Simulation summary

Task: estimate the r2SCAN+rVV10 result for Na2AgSb [Cmcm].
Answer: sodium phonon band centre 133 cm-1, silver phonon band centre 90 cm-1 and antimony phonon band centre 102 cm-1